Simulation summary

We ran HSE06 on K2C2O4 in Cmmm and found that its calculated minimum vertical gap between the valence and conduction bands is 4.71 eV.